compound & space group & theory & result \\
\hline
MgPd$_4$Cu$_3$ & P4/mmm & DFT (r2SCAN) & avg. Bader charge (Mg) 1.60 e; avg. Bader charge (Pd) -0.54 e; avg. Bader charge (Cu) 0.18 e \\
SrAg$_2$Sn$_2$ & P4/nmm & DFT (r2SCAN) & avg. Bader charge (Sr) 1.43 e; avg. Bader charge (Ag) -0.54 e; avg. Bader charge (Sn) -0.17 e \\
Sc$_3$Ge$_5$ & Fdd2 & DFT (r2SCAN) & avg. Bader charge (Sc) 1.51 e; avg. Bader charge (Ge) -0.90 e \\
Fe$_3$VSe$_4$ & P$\bar{4}$ & DFT (r2SCAN) & avg. Bader charge (Fe) 0.75 e; avg. Bader charge (V) 1.17 e; avg. Bader charge (Se) -0.85 e \\
MgMn3Br8 & R-3m & r2SCAN+U+rVV10 & avg. Bader charge (Mg) 1.71 e; avg. Bader charge (Mn) 1.35 e; avg. Bader charge (Br) -0.72 e \\
Ti$_2$AuB$_2$ & Cmmm & DFT (r2SCAN) & avg. Bader charge (Ti) 1.49 e; avg. Bader charge (Au) -1.15 e; avg. Bader charge (B) -0.92 e \\
Y$_2$Ir$_3$ZnSi$_4$ & P$\bar{4}$m2 & DFT (r2SCAN) & avg. Bader charge (Y) 1.79 e; avg. Bader charge (Ir) -2.30 e; avg. Bader charge (Zn) 0.17 e; avg. Bader charge (Si) 0.79 e \\
BaAu3 & Pmmm & DFT (r2SCAN) & avg. Bader charge (Ba) 1.42 e; avg. Bader charge (Au) -0.47 e \\
Mg$_3$Zn$_2$Sn & P4/mmm & DFT (r2SCAN) & avg. Bader charge (Mg) 1.53 e; avg. Bader charge (Zn) -1.65 e; avg. Bader charge (Sn) -1.28 e \\
Cs3BP2 & C2/c & r2SCAN+rVV10 & avg. Bader charge (Cs) 0.74 e; avg. Bader charge (B) -1.12 e; avg. Bader charge (P) -0.56 e \\
ordered CsTe$_{0.5}$S$_{0.5}$ & Pnma & r2SCAN+rVV10 & avg. Bader charge (Cs) 0.76 e; avg. Bader charge (Te) -0.47 e; avg. Bader charge (S) -1.04 e \\
K$_2$Cu$_2$IrO$_6$ & R$\bar{3}$m & r2SCAN+U & avg. Bader charge (K) 0.86 e; avg. Bader charge (Cu) 0.96 e; avg. Bader charge (Ir) 2.33 e; avg. Bader charge (O) -1.00 e \\